Crystal  System  Functional  Remark  Transition level below conduction band (+1/-1) [eV]
N-doped amorphous Ga-Zn-O (one N_O, Ga:Zn = 5:1)  mean across sites  HSE06  a learned potential made the glass; not checked against measurements, and a related check on crystals missed; the RPA puts such levels lower in energy  1.56